Computed values

orthorhombic SnSiGeC (space group Imm2)
functional: DFT-PBE
remark: doubtful: the cell and its end members may not have kept one structure
ΔH_mix relative to SnSiGe₂ (Imm2) and SnSiC₂ (Imm2): -17.59 meV/atom